DFT results

cubic ThSc$_{3}$ [Pm$\bar{3}$m] by DFT (LDA) -> highest Γ-point phonon frequency of the simulation cell 190.0 cm^-1
monoclinic In$_{4}$AsPSb$_{2}$ [Pm] by DFT-PBE -> highest Γ-point phonon frequency of the simulation cell 281.7 cm^-1, formation energy referenced to the Pmn21 phases of In$_{2}$AsSb and In$_{2}$PSb 1.317 meV atom⁻¹
tetragonal V$_{2}$Fe$_{2}$BiAs [P$\bar{4}$m2] by AM05 -> highest Γ-point phonon frequency of the simulation cell 346.5 cm^-1
trigonal Al$_{2}$InGa$_{3}$As$_{6}$ [P31m] by SevenNet-l3i5+D3(BJ) (machine-learned potential) -> highest Γ-point phonon frequency of the simulation cell 347.2 cm^-1, formation energy referenced to the P3m1 phases of InGaAs$_{2}$ and AlGaAs$_{2}$ -5.110 meV atom⁻¹
orthorhombic Al$_{2}$ZrO$_{5}$ [Cmcm] by SevenNet-0 (machine-learned potential) -> highest Γ-point phonon frequency of the simulation cell 824.3 cm^-1
cubic ordered LiBr$_{0.75}$Cl$_{0.25}$ [Pm$\bar{3}$m] by DFT-PBEsol -> highest Γ-point phonon frequency of the simulation cell 240.2 cm^-1, formation energy referenced to the Fm$\bar{3}$m phases of LiBr and LiCl 10.91 meV atom⁻¹
trigonal Al$_{5}$GaAs$_{6}$ [P31m] by PET-OMAD-S (machine-learned potential) -> highest Γ-point phonon frequency of the simulation cell 350.5 cm^-1, formation energy referenced to the P63mc phases of GaAs and AlAs 1.957 meV atom⁻¹
zinc-blende ZnSe [F$\bar{4}$3m] by PBE+D3(BJ) -> highest Γ-point phonon frequency of the simulation cell 217.5 cm^-1
CuAu-type In$_{0.5}$Ga$_{0.5}$P by PET-OMat-S (machine-learned potential) -> highest Γ-point phonon frequency of the simulation cell 350.8 cm^-1
In2Ga2Sb3P [R3m] by DFT-PBE -> highest Γ-point phonon frequency of the simulation cell 303.9 cm^-1
monoclinic Ga$_{2}$AlInAsSb$_{3}$ [Cm] by DFT-PBEsol -> highest Γ-point phonon frequency of the simulation cell 308.2 cm^-1, formation energy referenced to the Cm phases of Ga$_{2}$Al$_{2}$AsSb$_{3}$ and Ga$_{2}$In$_{2}$AsSb$_{3}$ 13.54 meV atom⁻¹
ordered GaSe$_{0.5}$S$_{0.5}$, free-standing 2D crystal by MACE-MPA-0 (machine-learned potential) -> highest Γ-point phonon frequency of the simulation cell 302.8 cm^-1
monoclinic In$_{2}$AlGa$_{3}$As$_{6}$ [C2] by PET-MAD-S 1.6 (machine-learned potential) -> highest Γ-point phonon frequency of the simulation cell 342.4 cm^-1, formation energy referenced to the I$\bar{4}$m2 phases of InGa$_{2}$As$_{3}$ and InAl$_{2}$As$_{3}$ 0.979 meV atom⁻¹
cubic YBi$_{3}$Se$_{4}$ [Pm$\bar{3}$m] by MACE-MPA-0 (machine-learned potential) -> highest Γ-point phonon frequency of the simulation cell 104.8 cm^-1
cubic ordered BeSe$_{0.75}$S$_{0.25}$ [P$\bar{4}$3m] by DFT-PBEsol -> highest Γ-point phonon frequency of the simulation cell 624.9 cm^-1, formation energy referenced to the F$\bar{4}$3m phases of BeSe and BeS 10.72 meV atom⁻¹
tetragonal ordered Si$_{0.25}$Ge$_{0.75}$ [P$\bar{4}$m2] by DFT (LDA) -> highest Γ-point phonon frequency of the simulation cell 399.4 cm^-1, mixing energy relative to Ge and Si in the Fd$\bar{3}$m structure 12.75 meV atom⁻¹
SrCaZrRuO6 [I-4] by SevenNet-0 (machine-learned potential) -> highest Γ-point phonon frequency of the simulation cell 748.2 cm^-1
rhombohedral ordered Al$_{1.5}$Ga$_{0.5}$O$_{3}$ [R3] by MACE-MPA-0 (machine-learned potential) -> highest Γ-point phonon frequency of the simulation cell 707.7 cm^-1
orthorhombic Ba$_{3}$CaZn$_{2}$N$_{4}$ [Amm2] by MACE-MPA-0 (machine-learned potential) -> highest Γ-point phonon frequency of the simulation cell 669.5 cm^-1
AgRh3 [Pm-3m] by DFT-PBEsol -> highest Γ-point phonon frequency of the simulation cell 230.1 cm^-1, ħω_p (directional average) 6.160 eV, ρ$_{0λ}$ averaged over transport directions 4.794 10⁻¹⁶ Ω m², mixing energy relative to Rh and Ag in the Fm$\bar{3}$m structure 285.4 meV atom⁻¹, G$_{H}$ 97.89 GPa, Hill-averaged Young's modulus 258.1 GPa
tetragonal ordered In$_{0.5}$Ga$_{0.5}$N [P$\bar{4}$m2] by RPBE -> highest Γ-point phonon frequency of the simulation cell 568.1 cm^-1
monoclinic ordered In$_{4}$Se$_{2.75}$S$_{0.25}$ [Pm] by SevenNet-0 (machine-learned potential) (remark: doubtful: it relaxed to a cell whose proportions differ from the given one's by over 8%) -> highest Γ-point phonon frequency of the simulation cell 227.9 cm^-1, formation energy referenced to the Pnnm phases of In$_{4}$Se$_{3}$ and In$_{4}$S$_{3}$ 0.828 meV atom⁻¹
hexagonal CsRbMg$_{2}$Cl$_{6}$ [P$\bar{6}$m2] by DFT-PBE -> highest Γ-point phonon frequency of the simulation cell 364.4 cm^-1, formation energy referenced to the P63/mmc phases of CsMgCl$_{3}$ and RbMgCl$_{3}$ 1.470 meV atom⁻¹, hole effective mass (harmonic mean over directions) 2.086 m₀, G$_{H}$ 4.05 GPa, Hill-averaged Young's modulus 11.09 GPa
GaN, sheet by DFT-PBE -> highest Γ-point phonon frequency of the simulation cell 799.7 cm^-1